First-principles data

According to DD-PBE0 on HSE06 geometries, La on Zr's site next to interstitial H in HfZrO4 (Pc) (polar orthorhombic phase, Hf and Zr in alternate (001) planes, charge +1, spin 1/2, about C1 symmetry, nucleus: H with 1 O at 0.97 Å, 1 Hf at 2.40 Å, 1 Zr at 2.48 Å and 1 La at 2.92 Å, part of the defect, 5.01 Å from the atom with the most spin) (remark: a lower, rearranged state exists) has an isotropic ¹H HFCC a_iso of 0.01 MHz, a T(¹H) (A∥ = A_iso + 2T) of 0.51 MHz and a Voronoi atomic spin population ρ of 0.000 electrons. At the PBEsol on HSE06 geometries level, O on As's site next to interstitial H in zinc-blende GaAs (F-43m) (charge +1, spin 1/2, about Cs symmetry, nucleus: H with 1 O at 0.99 Å, part of the defect, 2.26 Å from the atom with the most spin) (remark: this charge is never the stable one) shows an isotropic ¹H HFCC a_iso of -1.14 MHz, a T(¹H) (A∥ = A_iso + 2T) of 16.0 MHz and a Voronoi atomic spin population ρ of 0.202 electrons.